{"compound": "*N2H4 → *NH2NH + *H on Ru(0001) predosed with fluorine to 11.8 atoms nm⁻²", "system": "1.02 nm² surface supercell", "method": "harmonic transition-state theory on rev-vdW-DF2", "remark": "this method missed its lab check on clean surfaces' barriers; the barrier may be too high, as the path starts above the reactants' lowest state", "200 °C forward rate constant, log10(k/s⁻¹)": -9.4, "300 °C forward rate constant, log10(k/s⁻¹)": -5.4, "400 °C forward rate constant, log10(k/s⁻¹)": -2.5, "lg(k_rev/s⁻¹) at 300 °C, site-normalised, unit coverages": 2.3}
{"compound": "reaction Rh(C2H4)2(acac)* → Rh(CH3C(O)CHC(CH2)O)(C2H4)2* + H* on Rh(111) precovered with 5.7 NH per nm²", "system": "1.57 nm² cell, acac: acetylacetonate", "method": "harmonic transition-state theory on optB88-vdW//rev-vdW-DF2", "remark": "the same calculation in rev-vdW-DF2 missed its lab check on clean surfaces' barriers; the barrier may be far too high, as the path may not begin at the reactant's lowest pose; may be too fast, as any rise to the separated fragments isn't counted", "200 °C forward rate constant, log10(k/s⁻¹)": -2.7, "300 °C forward rate constant, log10(k/s⁻¹)": -0.4, "400 °C forward rate constant, log10(k/s⁻¹)": 1.3}
{"compound": "reaction Ir(MeCp)(cod)* → Ir(cyclo[C(CH2)CHCHCHCH])(cod)* + H* on Ir(211)", "system": "cod: 1,5-cyclooctadiene", "method": "harmonic transition-state theory on optB88-vdW//rev-vdW-DF2", "remark": "the same calculation in rev-vdW-DF2 missed its lab check on barriers; an adsorbate's ring lies on the surface, and has nearly left its metal", "200 °C forward rate constant, log10(k/s⁻¹)": 7.0, "300 °C forward rate constant, log10(k/s⁻¹)": 8.0, "400 °C forward rate constant, log10(k/s⁻¹)": 8.8, "lg(k_rev/s⁻¹) at 300 °C, site-normalised, unit coverages": -0.2}
{"compound": "*HCOOH → *COOH + *H on Mo(110) predosed with oxygen to 6.2 atoms nm⁻²", "system": "1.12 nm² surface supercell", "method": "harmonic transition-state theory on RPBE//rev-vdW-DF2", "remark": "the barrier may be too high, as the path starts above the reactants' lowest state; the layer rearranges into a higher form than its reference, and a lower one may exist", "200 °C forward rate constant, log10(k/s⁻¹)": 10.8, "300 °C forward rate constant, log10(k/s⁻¹)": 11.2, "400 °C forward rate constant, log10(k/s⁻¹)": 11.6}
{"compound": "the reaction Al(CH3CH(CH2)CH3)(Me-amd)* → Al(CH3CH(CH2)CH3)* + Me-amd* on Al/Cu-terminated θ-CuAl2(101)", "system": "Me-amd: N,N'-dimethylacetamidinate", "method": "harmonic transition-state theory on r2SCAN+rVV10//rev-vdW-DF2", "remark": "the same calculation in rev-vdW-DF2 missed its lab check on barriers; DFT didn't follow the whole path", "200 °C forward rate constant, log10(k/s⁻¹)": 2.0, "300 °C forward rate constant, log10(k/s⁻¹)": 3.8, "400 °C forward rate constant, log10(k/s⁻¹)": 5.0, "lg(k_rev/s⁻¹) at 300 °C, site-normalised, unit coverages": 7.4}